First-principles data

crystal  symmetry  system  theory  remark  result
Rb2HgF4  I4/mmm  on the lattice of Cs2HgF4  DFT (LDA)  -  computed band gap 1.64 eV
Si5GeN8  Pm  -2.4% uniaxial strain along [010]  DFT-PBEsol  doubtful  harmonic average of the effective mass of holes over crystal directions 5.896 m_e